PbSn2Se3 (P21/m, no. 11) was studied in PET-OMat-S (machine-learned potential), where its formation enthalpy equals -0.43 eV per atom. Ba2SrIrS6 (Fm-3m, no. 225) was studied in MS2 (remark: doubtful: it includes the strain energy of another functional's geometry), where its formation enthalpy equals -1.14 eV per atom. Cd2Zn3S2Te3 (R3m, no. 160) was studied in PBEsol, where its formation enthalpy equals -0.45 eV per atom. ordered Ta0.5Nb0.5Pt2 (P-3m1, no. 164) was studied in AM05 (remark: doubtful: it includes the strain energy of another functional's geometry), where its formation enthalpy equals -0.25 eV per atom.